Crystal	System	Method	Remark	¹⁷O quadrupole coupling constant (C_Q) [MHz]	Asymmetry ηQ of the quadrupole coupling tensor
a-InGaZnO4 (cooling rate 270 K/ps)	O atom (bonded to 2 In, 1 Ga and 1 Zn; 3.56 Å from the defect) at interstitial H (charge -1; as H on metal; nearest metals Ga at 1.7 Å, Ga at 1.8 Å, Ga at 2.5 Å, In at 2.8 Å and Ga at 3.2 Å)	r2SCAN	such values missed their lab check; a learned potential made the glass; usually not the lowest form at this charge; includes a lasting rearrangement of the glass	-3.37	0.80